First-principles data

According to LAK on r²SCAN geometries, an O atom (bonded to 1 Ga and 2 Zn; to 1 Ga and 3 Zn without the defect; 1.80 Å from the defect) at an O vacancy holding two H (charge +2; as one H on metal and a hydroxyl; the missing O was bonded to 2 In and 2 Zn; nearest metals Zn at 1.9 Å, In at 2.2 Å, In at 2.5 Å, Zn at 2.6 Å and Ga at 3.3 Å) in amorphous oxide with a metal composition of In:Ga:Zn = 1:1:2 (remark: such values missed their lab check; a learned potential made the glass) has a quadrupole coupling C_Q of ¹⁷O of 4.16 MHz.

According to r²SCAN, an O atom (bonded to 2 In and 1 Ga; 2.55 Å from the defect) at interstitial H (charge -1; as H on metal; nearest metals Ga at 1.6 Å, In at 2.0 Å, In at 3.1 Å, In at 3.3 Å and In at 3.4 Å) in amorphous oxide with a metal composition of In:Ga:Zn = 4:1:1 (remark: such values missed their lab check; a learned potential made the glass; usually not the lowest form at this charge; includes a lasting rearrangement of the glass) has a quadrupole coupling C_Q of ¹⁷O of 4.93 MHz and a field-gradient asymmetry η of 0.61.

At the HSE06 on r²SCAN geometries level, an O atom (bonded to 2 In and 2 Zn at 1.95 to 2.51 Å) in amorphous indium-zinc oxide (1:2 In:Zn) (defect-free, melt-quenched sample 6) (remark: such values missed their lab check; a learned potential made the glass; the sign means little, as η is near 1) shows a quadrupole coupling C_Q of ¹⁷O of 3.07 MHz.

According to LAK on r²SCAN geometries, an O atom (bonded to 3 In and 1 Ga; 3.10 Å from the defect) at an O vacancy holding one H (charge +1; as H on metal; the missing O was bonded to 1 In and 2 Ga; nearest metals Ga at 1.6 Å, Ga at 2.8 Å, In at 2.8 Å, In at 2.9 Å and Zn at 3.2 Å) in amorphous oxide with a metal composition of In:Ga:Zn = 1:2:1 (remark: such values missed their lab check; a learned potential made the glass; the sign means little, as η is near 1) has a quadrupole coupling C_Q of ¹⁷O of -3.02 MHz.

According to LAK on r²SCAN geometries, an O atom (bonded to 1 In, 1 Ga and 1 Zn; 3.34 Å from the defect) at an O vacancy holding one H (charge -1; as H on metal; the missing O was bonded to 1 Ga and 3 Zn; nearest metals Ga at 1.8 Å, Zn at 2.0 Å, Zn at 2.0 Å, Zn at 2.6 Å and In at 3.3 Å) in amorphous oxide with a metal composition of In:Ga:Zn = 1:3:6 (remark: such values missed their lab check; a learned potential made the glass; it may ionize in a larger cell; metals trap two of the electrons, and in HSE06 such forms are almost never as stable as charge +1) has a quadrupole coupling C_Q of ¹⁷O of 3.78 MHz.

According to HSE06 on r²SCAN geometries, an O atom (bonded to 2 In and 1 Ga; 2.70 Å from the defect) at an O vacancy (charge 0; the missing O was bonded to 3 In; nearest metals In at 1.7 Å, In at 2.0 Å, In at 2.2 Å, In at 3.2 Å and In at 3.3 Å) in amorphous indium-gallium oxide (2:1 In:Ga) (remark: such values missed their lab check; a learned potential made the glass) has a quadrupole coupling C_Q of ¹⁷O of 5.81 MHz.

At the HSE06 on r²SCAN geometries level, an O atom (bonded to 4 Zn; 3.13 Å from the defect) at an O vacancy holding two H (charge 0; as two H on metals; the missing O was bonded to 2 Ga and 1 Zn; nearest metals Ga at 1.8 Å, Zn at 2.0 Å, Zn at 3.0 Å, Zn at 3.1 Å and Ga at 3.2 Å) in amorphous gallium-zinc oxide (1:1 Ga:Zn) (remark: such values missed their lab check; a learned potential made the glass; includes a lasting rearrangement of the glass) shows a quadrupole coupling C_Q of ¹⁷O of -2.53 MHz.

At the r²SCAN level, an O atom (bonded to 4 In at 2.09 to 2.33 Å) in amorphous indium-zinc oxide (1:1 In:Zn) (defect-free, melt-quenched sample 5) (remark: such values missed their lab check; a learned potential made the glass) shows a quadrupole coupling C_Q of ¹⁷O of -3.35 MHz and a field-gradient asymmetry η of 0.07.

At the HSE06 on r²SCAN geometries level, an O atom (bonded to 1 In and 3 Zn; 2.73 Å from the defect) at interstitial H (charge -1; as H on metal; nearest metals Zn at 1.7 Å, In at 1.9 Å, Zn at 2.2 Å, Zn at 3.3 Å and Zn at 3.3 Å) in amorphous oxide with a metal composition of In:Ga:Zn = 5:1:6 (remark: such values missed their lab check; a learned potential made the glass; usually not the lowest form at this charge) shows a quadrupole coupling C_Q of ¹⁷O of -2.21 MHz.

At the LAK on r²SCAN geometries level, an O atom (bonded to 2 Ga and 2 Zn; 3.51 Å from the defect) at an O vacancy (charge +2; the missing O was bonded to 1 In, 1 Ga and 1 Zn; nearest metals Zn at 1.9 Å, In at 2.2 Å, Zn at 2.5 Å, Ga at 3.1 Å and Zn at 3.4 Å) in amorphous InGaZnO4 (cooled at 270 K/ps) (remark: such values missed their lab check; a learned potential made the glass; includes a lasting rearrangement of the glass) shows a quadrupole coupling C_Q of ¹⁷O of -2.57 MHz.

At the HSE06 on r²SCAN geometries level, an O atom (neighbours Ga at 1.86 Å (which has 5 O), Ga at 1.87 Å (5 O), Zn at 1.93 Å (4 O); 3.87 Å from the defect) at an O vacancy holding one H (charge +1; as H on metal; the missing O was bonded to 3 Ga; nearest metals Ga at 1.6 Å, Ga at 2.2 Å, Ga at 2.7 Å, Zn at 3.2 Å and Ga at 3.5 Å) in amorphous gallium-zinc oxide (2:1 Ga:Zn) (remark: such values missed their lab check; a learned potential made the glass) shows a quadrupole coupling C_Q of ¹⁷O of 4.88 MHz and a field-gradient asymmetry η of 0.40.

According to HSE06 on r²SCAN geometries, an O atom (bonded to 3 Ga; 2.68 Å from the defect) at an O vacancy (charge 0; the missing O was bonded to 1 In and 2 Ga; nearest metals In at 1.6 Å, Ga at 1.7 Å, Ga at 2.4 Å, Ga at 3.2 Å and Ga at 3.7 Å) in amorphous indium-gallium oxide (1:2 In:Ga) (remark: such values missed their lab check; a learned potential made the glass) has a quadrupole coupling C_Q of ¹⁷O of 4.69 MHz.

According to HSE06 on r²SCAN geometries, an O atom (bonded to 4 In; 3.90 Å from the defect) at an O vacancy (charge 0; the missing O was bonded to 3 In; nearest metals In at 1.7 Å, In at 1.8 Å, In at 2.1 Å, In at 3.5 Å and In at 3.8 Å) in amorphous indium-zinc oxide (5:1 In:Zn) (remark: such values missed their lab check; a learned potential made the glass; it may ionize in a larger cell; the sign means little, as η is near 1) has a quadrupole coupling C_Q of ¹⁷O of -2.32 MHz.

At the HSE06 on r²SCAN geometries level, an O atom (bonded to 1 Ga and 3 Zn at 1.90 to 2.03 Å) in amorphous gallium-zinc oxide (1:5 Ga:Zn) (defect-free, melt-quenched sample 6) (remark: such values missed their lab check; a learned potential made the glass) shows a quadrupole coupling C_Q of ¹⁷O of 1.85 MHz.

At the r²SCAN level, an O atom (bonded to 2 In, 1 Ga and 1 Zn; 3.26 Å from the defect) at an O vacancy (charge 0; the missing O was bonded to 3 In and 1 Ga; nearest metals Ga at 1.6 Å, In at 2.0 Å, In at 2.6 Å, In at 2.6 Å and In at 3.6 Å) in amorphous oxide with a metal composition of In:Ga:Zn = 3:2:1 (remark: such values missed their lab check; a learned potential made the glass) shows a quadrupole coupling C_Q of ¹⁷O of -1.96 MHz and a field-gradient asymmetry η of 0.66.

At the r²SCAN level, an O atom (bonded to 2 In and 2 Zn; 2.57 Å from the defect) at interstitial H (charge -1; as H on metal; nearest metals Zn at 1.7 Å, Zn at 1.7 Å, Zn at 2.5 Å, Zn at 2.7 Å and In at 3.0 Å) in amorphous oxide with a metal composition of In:Ga:Zn = 2:1:3 (remark: such values missed their lab check; a learned potential made the glass; usually not the lowest form at this charge; includes a lasting rearrangement of the glass) shows a quadrupole coupling C_Q of ¹⁷O of 2.92 MHz and a field-gradient asymmetry η of 0.65.